Simulation summary

Task: estimate the r²SCAN+rVV10 result for tetragonal In₂CuLiTe₄ (I4̄, tetragonal).
Answer: ρ 5.42 g/cm³, ΔE vs. competing phases 6 meV/atom and energy of cohesion 3.17 eV/atom

Task: estimate the r2SCAN result for tetragonal ordered Cd₀.₂Zn₀.₈Se (I4̄m2, tetragonal).
Answer: ρ 5.35 g/cm³, ΔE vs. competing phases 9 meV/atom and energy of cohesion 2.78 eV/atom

Q: What does r²SCAN+rVV10 give for monoclinic OsAsP (P2/m, monoclinic)?
A: The ρ is 10.37 g/cm³, the ΔE vs. competing phases is 42 meV/atom and the energy of cohesion is 5.48 eV/atom.

Task: estimate the r2SCAN result for CaPtCd (Pnma).
Answer: ρ 8.73 g/cm³, ΔE vs. competing phases -20 meV/atom, energy of cohesion 3.74 eV/atom and N(EF) 0.34 per eV per atom